First-principles data

RPBE predicts that NH3 adsorbed on Ru(0001), with a quarter layer of O in hcp hollows (2×2) (coverage 0.99 per nm², intact) has a shortest adsorbate–surface N–Ru distance of 2.24 Å.